According to DFT (PBE), BaSrMn2O6 (P-3m1, no. 164) (2/2 SL) (remark: not the ground state) has a largest spin moment on one atom of 2.436 μB.
According to WC, Fe2Ni2Co (P4/n, no. 85) (2/2 SL) has a largest spin moment on one atom of 2.597 μB.
According to HSEsol, BaSrMnWO6 (F-43m, no. 216) (1/1 SL) has a largest spin moment on one atom of 4.502 μB.
At the PBE+D3(BJ) level, a 2D sheet of NiClBr (bilayer, 180° twist, Cl on top of Ni) shows a largest spin moment on one atom of 1.442 μB and a binding energy of the two layers of 0.233 J/m².